Calculated properties

| formula | symmetry | system | functional | remark | result |
|---|---|---|---|---|---|
| the gas-phase ion-pair formation e⁻ + NbF3Cl2 → NbF2Cl2⁺ + F⁻ + e⁻ | - | - | ωB97M-V//ωB97X-D3(BJ) | not checked against measurements | thermochemical threshold at 0 K 9.59 eV |
| Al$_{2}$Lu intermetallic | Fd$\bar{3}$m | off-stoichiometric, +0.2 at.% Al | PBEsol + transition-state theory with r²SCAN vibrations | the same calculation in r2SCAN missed its lab check on diffusion in compounds; a lower path may exist | local Arrhenius slope −k$_{B}$ ∂ln D/∂(1/T) at 300 °C for net-transport, non-tracer D of whole formula units 2.79 eV; log10[D$_{f}$.u. (cm² s⁻¹)] for net mass transport of complete formula units, not tracer diffusion, at 100 °C -36.5; log10[D$_{f}$.u. (cm² s⁻¹)] for net mass transport of complete formula units, not tracer diffusion, at 300 °C -24.2; log10[D$_{f}$.u. (cm² s⁻¹)] for net mass transport of complete formula units, not tracer diffusion, at 400 °C -20.6 |
| freestanding HfO$_{2}$ membrane with (010) faces and 2 cation layers, derived from the antipolar orthorhombic Pbca polymorph | - | Miller indices referred to a 10.0 × 5.2 × 5.0 Å cell, clean surface | PBEsol on r²SCAN+rVV10 geometries | not checked against measurements; the film left that phase as it relaxed, and what it became depends on the search | surface excess energy per unit area relative to the parent crystal, averaged over both sides 1.347 J m⁻²; energy with respect to the bulk monoclinic (P21/c) phase 1099.4 meV per cation; magnitude of the vacuum-level offset between the two faces 0.00 eV |
| bixbyite indium(III) oxide | - | substitutional vanadium impurity at the In site, In site surrounded by 6 O atoms averaging 2.19 Å away, m$_{tot}$(q = +2) = 0 μB, m$_{tot}$(q = +1) = 1 μB | HISS | such values missed their lab check | vertical PL energy, conduction band electron captured by the defect at q = +2 0.62 eV; vertical electron photoionization energy of the defect in charge state +1 3.14 eV |
| Si$_{0.5}$Ge$_{0.5}$(100)-(2×1), initially with one H on each dimer atom, in which 6.5 H per nm² have been swapped for I | - | lateral cell area of 1.23 nm² | HSE06//r²SCAN+rVV10 | one random arrangement of the alloy; r2SCAN+rVV10 missed its lab check on level shifts | valence band edge of the top half of the slab, referenced to the vacuum level -5.83 eV; LUMO energy of the top half of the slab with respect to the vacuum level -4.24 eV |
| gaseous Ni(CO)4 | - | name: tetracarbonylnickel | ωB97M-V//ωB97X-D3(BJ) | unsure, as CCSD(T) disagrees; the double hybrid and the other functionals disagree; may be wrong, to judge by measurements | ionization energy (adiabatic) 7.74 eV |
| few-layer MoS$_{2}$ (N = 3) with an AbA-BcB-CaC stacking pattern | - | bottom-up stacking notation, uppercase anions, clamped-ion calculation in an external out-of-plane field D/ε0 (up is positive), top-minus-bottom vacuum potential difference with the external ramp removed | rev-vdW-DF2 | not checked against measurements | Δφ (D/ε$_{0}$ = -2 V/nm) -3267.9 mV; Δφ (D/ε$_{0}$ = -1 V/nm) -1695.0 mV; Δφ (D/ε$_{0}$ = -0.4 V/nm) -753.8 mV; Δφ (D/ε$_{0}$ = 0 V/nm) -126.3 mV; Δφ (D/ε$_{0}$ = 0.4 V/nm) 501.3 mV; Δφ (D/ε$_{0}$ = 1 V/nm) 1442.4 mV |
| bare Pt(111) | - | tricarbonyl(trimethylenemethane)ruthenium adsorbed on a full inhibitor layer of aniline (bound by aniline → aniline*; 1.8 per nm²), 1.67 nm² cell, gas at 10 Pa | transition-state theory on optB88-vdW//r²SCAN+rVV10 | not checked against measurements; it binds more strongly between the inhibitors; rates may be too high at low temperature; with estimated vibrations | log10 of the fractional coverage of physisorbed or chemisorbed intact molecules in equilibrium with the gas at 250 °C, not counting reactions -6.9 |
| perovskite polymorph of CaTiO$_{3}$ | - | (110) film at +2% biaxial strain, space group Pna21 | GGA-PBEsol | not checked against measurements | lowest optical phonon frequency at q = 0 (20-atom cell, no non-analytic correction) 95 cm-1; highest optical phonon frequency at q = 0 (20-atom cell, no non-analytical correction) 783 cm-1 |
| anatase TiO2 | - | (001) film strained 50% of the way to the lattice of SrVO3, space group I41/amd | GGA-PBEsol | not checked against measurements | strain-induced energy change ΔE from the zero-stress state 1.7 meV per formula unit; in-plane stress (σ$_{xx}$ + σ$_{yy}$)/2 (tensile positive) 1.5 GPa; imposed biaxial strain (positive values are tensile) 0.54 % |
| polar Pca2₁ HfO$_{2}$ containing Y on 6.25% of cation sites together with compensating O-site vacancies on 1.56% of O sites | - | one Hf$_{30}$Y$_{2}$O$_{63}$ quasi-random supercell as a single-domain (001) film, equibiaxial strain of +1%, Voigt axes set with 1 on the long axis and 3 on the polarization vector counted from the fluorite structure | GGA-PBEsol | not checked against measurements | piezoelectric tensor component e$_{33}$ -1.54 C/m²; piezoelectric tensor component e$_{31}$ -1.84 C/m²; piezoelectric tensor component e$_{32}$ -1.43 C/m²; piezoelectric tensor component e$_{15}$ -0.34 C/m²; piezoelectric tensor component e$_{24}$ 0.56 C/m² |
| atomic aluminum adsorbed on the Al-terminated (001) surface of AuAl in the P21/m structure | - | ideal surface cut, minimum-energy termination, setting with β = 92° | RPBE + transition-state theory with r²SCAN vibrations | the same calculation in r2SCAN missed its lab check on pure metals' adatoms; its lowest form is Al on Au's site plus Au adatom; this ideal face wouldn't be stable in equilibrium | log10 D of the defect itself, not weighted by its concentration, in cm²/s at 300 °C along [010] -5.5 |
| neutral He atom interacting with a neutral Sn atom in vacuum | - | zero of energy at infinitely separated atoms, lowest electronic state obtained | scalar-relativistic LDA | not checked against measurements | pair potential V(r) at r = 2.4 Å -0.059 eV; pair potential V(r) at r = 2.6 Å -0.070 eV |
| amorphous InGaZnO_x (In/Ga/Zn molar ratio 1/3/2) | - | O atom (neighbours Ga at 1.80 Å (which has 3 O), Zn at 1.92 Å (4 O), Ga at 1.95 Å (5 O); 2.48 Å from the defect) at an O vacancy (charge +1; the missing O was bonded to 2 In, 1 Ga and 1 Zn; nearest metals In at 1.7 Å, Ga at 1.8 Å, Zn at 2.6 Å, In at 2.6 Å and Ga at 3.7 Å) | LAK on r²SCAN geometries | a learned potential made the glass; this form is never the stable one in HSE06 | local s spin magnetization inside the PAW sphere 0.003 electrons; p-orbital spin population in the atom's PAW sphere 0.067 electrons |
| a parallel bilayer of CdI2-type PbCl2 on InSe midway between AbbA BcA and AbbA CaB stacking | - | sites lettered from the bottom, anions in capitals, strained to a common lattice | optB86b-vdW | not checked against measurements; sensitive to the choice of valence shells | ΔE relative to the AbbA BcA configuration 15.38 meV per unit cell; d$_{int}$ (distance between the layers' facing atomic planes) 3.096 angstrom |
| the aqueous cleavage of the In-O bond of In(OH)F(H2O)-OIn(OH)2(H2O) (a cluster model of In2O3) by OH⁻ | - | 3 further explicit waters, etchant at 1 mol/L, hydrolysis | ωB97M-V/SMD//B3LYP-D4 | this method missed its lab check; the metal has fewer neighbors than in many solids, so may react far more easily than its film; the metal may hold too few waters; ωB97M-V's barriers on metals are below measured ones; forms with a further bridge, which can be much lower, were left out | largest free energy barrier at 25 °C measured from the reactants or any preceding minimum 35.3 kJ mol⁻¹; log10 of the pseudo-first-order Eyring rate constant per bond in s⁻¹ at 25 °C and 1 mol/L etchant 6.6 |
| titanium dioxide | P4$_{2}$/mnm | slip by [001] on (010), d = 0.90 Å between the atomic planes on either side of the cut | r²SCAN | - | slip vector magnitude 2.953 angstrom |
| Al3Y | P63/mmc | interstitial Y, Y-Al dumbbell on Al's site, oriented about ⟨1-10⟩ | r²SCAN + dilute-defect thermodynamics with r²SCAN vibrations | not checked against measurements | log10 c$_{eq}$ (per lattice site) at 400 °C, stoichiometric composition -35.7; log10 of the equilibrium defect concentration per lattice site at 400 °C with 0.2 at.% excess Al -42.5; log10 of the equilibrium defect concentration per lattice site at 400 °C with 0.2 at.% excess Y -23.0 |
| gaseous Sn(SH)3 | - | name: tris(sulfanyl)tin | B2GP-PLYP-D3(BJ)//ωB97X-D3(BJ) | not checked against measurements | VIE 7.98 eV; ionization energy (adiabatic) 7.18 eV; electron affinity (vertical) 2.39 eV; adiabatic electron affinity 3.14 eV; vertical detachment energy of the anion 3.64 eV |
| hexagonal La2O3 | P-3m1 | Cd on La's site | r²SCAN | this charge state isn't settled | Bader charge on Cd for defect charge state q = +2 1.26 e |
| PZT 50/50 | R3m | substitutional As impurity at the Pb site, 3a site, CN = 9 (O), d$_{avg}$ = 2.77 Å | DD-RSH-CAM | this method missed its lab check on levels | FWHM at 300 K of the luminescence from hole capture by a centre of charge 0 0.64 eV |
| diffusion of Zn along the Σ9 (221)[1$\bar{1}$0] symmetric tilt grain boundary of fcc Al | - | - | RPBE | the same calculation in r2SCAN missed its lab check | energy of substitutional Zn relative to the lowest-energy Zn configuration there 0.00 eV; energy difference between the substitutional Zn–vacancy pair on Al sites and the most stable state of Zn there 0.40 eV; relative energy of the Zn interstitial or interstitialcy, referenced to the most stable Zn state there 0.32 eV |
| (110) surface of niobium carrying 3.3 Cl per nm² on the terrace | - | etch step *NbCl2 + *Cl → NbCl3(g) (the Nb is an adatom, and takes Cl from the terrace), lateral cell area of 1.23 nm² | transition-state theory on rev-vdW-DF2//r²SCAN+rVV10 | not checked against measurements; the products lie above the transition state | log10(k/s⁻¹) for barrier crossing at 25 °C 4.1; log10(k/s⁻¹) for barrier crossing at 250 °C 8.0; log10(k/s⁻¹) for barrier crossing at 600 °C 10.0 |
| (101) face of alpha-cristobalite SiO$_{2}$ carrying 4.9 hydroxyls per square nanometre as single silanols | - | surface O atom (bonded to Si, and to Al of the adsorbate; 0.3 Å below the adsorbate-free surface's top heavy atom) beside the adsorbed product of the step O-H* + AlMe2Cl → O-AlMeCl* + CH4, adsorption density 0.61 nm⁻² | r²SCAN on r²SCAN+rVV10 geometries | the product may have lower forms | Bader charge on O in the ground state -1.63 e; O Bader charge (core-hole state, incl. hole charge) -0.89 e |
| Si$_{36}$N$_{22}$C$_{28}$H$_{54}$ model of a-SiCN:H at 39 at% H | - | one Xe atom, site of lowest insertion energy in one supercell, nearest atom of the unperturbed glass 2.11 Å from its center, tightest contact Xe–H 2.76 Å | rev-vdW-DF2 on r²SCAN+rVV10 geometries | not checked against measurements; the glass is a bond-switching model | solution energy (relative to the free gas, negative if bound) 0.27 eV |
| polar Pca2₁ ZrO$_{2}$ containing Mg on 3.12% of cation sites together with compensating O-site vacancies on 1.56% of O sites | - | in-plane cell vectors of the polar phase's (001) plane scaled by -3% biaxial strain, own orientation of lowest energy, one special quasi-random Zr$_{31}$MgO$_{63}$ cell | r²SCAN+rVV10 | - | mean Mg charge state from Bader partitioning, positive for electron loss 1.77 e; mean Zr charge state from Bader partitioning, positive for electron loss 2.68 e; mean O charge state from Bader partitioning, positive for electron loss -1.35 e |
| (0001) surface of ruthenium carrying 1.0 O per nm² on the terrace | - | etch step *Ru + *O → RuO(g) (the Ru is an adatom, and takes O from the terrace), lateral cell area of 1.01 nm² | r²SCAN+rVV10 | its electronic state is in doubt; the open-shell product is less sure | zero-point correction to the reaction energy to the separated products -0.06 eV |
| wurtzite GaN | P63mc | B on Ga's site next to a vacancy of N, in its lowest form at each charge | DD-r²SCAN | its two charges lie on unlike sites or axes; not checked against measurements | (3+/+) charge transition level above the VBM 0.91 eV; d(E$_{T}$ − E$_{V}$)/dp, +3/+1 level -38 meV/GPa; ∂(E$_{CBM}$ − ε(+3/+1))/∂P 76 meV/GPa |
| the gas-phase dissociation Hf(O)H⁻ → HfO + H⁻ | - | - | ωB97M-V//ωB97X-D3(BJ) | not checked against measurements | reaction energy for dissociation at 0 K 2.89 eV |
| an intermediate of the gas-phase ligand exchange MoF5 + Al(CH3)3 → Mo(CH3)F4 + Al(CH3)2F | - | doublet, with both the old and the new bonds, off the path | ωB97X-D3(BJ) | - | length of the Mo–F bond that is cleaved in the reaction 2.20 angstrom; Mayer bond order (MBO) of the Mo–F bond cleaved during the reaction 0.28; length of the Al–C bond that is cleaved in the reaction 2.45 angstrom; Mayer bond order (MBO) of the Al–C bond cleaved during the reaction 0.20; Mo–C separation for the bond created by the reaction 2.15 angstrom; molybdenum-carbon bond order from Mayer analysis for the bond that the reaction forms 1.05 |
| metathesis reaction WOF$_{4}$ + BH$_{3}$ → WH(O)F$_{3}$ + BH$_{2}$F in the gas phase | - | - | PBE0-D3(BJ)//ωB97X-D3(BJ) | not checked against measurements | enthalpy of reaction at 298 K -18.4 kJ mol⁻¹ |
| second transition state in the aqueous oxidation of the Si-H bond of Si(GeH3)(SiH3)(OH)-H (a cluster model of SiGe) by peracetic acid | - | 3 further explicit waters, etchant at 1 mol/L, multistep oxidation; at this point: 2 H transfers | ωB97M-V/SMD//B3LYP-D4 | - | Si-H Wiberg bond order (bond to the leaving group) 0.88; charge of the central Si in Knizia's intrinsic atomic orbital scheme 0.74 e; IAO charge q(H) of the leaving atom -0.17 e |